{"formula": "SiGe (F-43m) with V replacing 3.12% of the Ge atoms (7.3×10²⁰ cm⁻³)", "case": "ordered alloy, periodic array of neutral dopants, at the undoped r2SCAN lattice, no spin-orbit coupling", "xc": "LAK on r²SCAN geometries", "remark": "not checked against measurements", "average energy of the spin-majority V d-derived level within the conduction band, referenced to the valence-band maximum [eV]": 1.49, "low-energy edge of the majority-spin vanadium d level in the conduction band, referenced to the valence band top [eV]": 1.20, "maximum energy of the majority-spin V d-like conduction-band resonance above E_VBM [eV]": 1.82, "majority-channel occupation of the conduction-band V d level [%]": 0.0, "share on V of the majority-spin V d level in the conduction band [%]": 50}